According to r²SCAN, an O atom (bonded to 2 In and 1 Ga; to 1 In and 2 Ga without the defect; 3.01 Å from the defect) at an O vacancy (charge 0; the missing O was bonded to 3 Ga; nearest metals Ga at 1.4 Å, Ga at 1.6 Å, Ga at 2.3 Å, In at 3.2 Å and In at 3.7 Å) in amorphous In-Ga-O with In:Ga = 1:2 (remark: such values missed their lab check; a learned potential made the glass; includes a lasting rearrangement of the glass) has a ¹⁷O quadrupole coupling C_Q (eQV_zz/h) of 2.77 MHz and a ηQ of 0.72. At the HSE06 on r2SCAN geometries level, an O atom (bonded to 2 Ga and 1 Zn; 2.64 Å from the defect) at interstitial H (charge -1; as a hydroxyl; nearest metals Ga at 2.4 Å, Ga at 2.4 Å, Ga at 2.6 Å, Ga at 2.9 Å and Ga at 3.0 Å) in amorphous Ga-Zn-O with Ga:Zn = 2:1 (remark: such values missed their lab check; a learned potential made the glass; metals trap two of the electrons; includes a lasting rearrangement of the glass) shows a ¹⁷O quadrupole coupling C_Q (eQV_zz/h) of 4.85 MHz. At the r²SCAN level, an O atom (bonded to 2 In and 1 Ga; 2.90 Å from the defect) at an O vacancy holding one H (charge -1; as H on metal; the missing O was bonded to 3 In and 1 Ga; nearest metals Ga at 1.7 Å, In at 2.0 Å, In at 2.4 Å, In at 2.7 Å and In at 2.9 Å) in amorphous In-Ga oxide (In:Ga = 1:1) (remark: such values missed their lab check; a learned potential made the glass; the structure isn't a minimum in HSE06; it may ionize in a larger cell; metals trap two of the electrons, and in HSE06 such forms are almost never as stable as charge +1) shows a ¹⁷O quadrupole coupling C_Q (eQV_zz/h) of 4.95 MHz and a ηQ of 0.14. At the HSE06 on r2SCAN geometries level, an O atom (bonded to 1 In and 3 Zn; 3.95 Å from the defect) at interstitial H (charge +1; as a hydroxyl; nearest metals Zn at 2.5 Å, In at 2.6 Å, Zn at 2.6 Å, Zn at 2.6 Å and In at 3.0 Å) in amorphous In-Zn-O with In:Zn = 1:2 (remark: such values missed their lab check; a learned potential made the glass; includes a lasting rearrangement of the glass) shows a ¹⁷O quadrupole coupling C_Q (eQV_zz/h) of 2.77 MHz.